DFT results

According to PET-OMat-S (machine-learned potential), ZnHg5Se5Te (P3) has a volume of 30.5 Å³/atom.

At the GGA-PBEsol level, MoZrN2 (P-6) shows a volume of 11.5 Å³/atom.

According to AM05, Cu4NaS4 (P-3m1) has a volume of 16.3 Å³/atom.

At the r²SCAN level, PtBr2 (platinum dibromide) (Pa-3) shows a volume of 22.6 Å³/atom.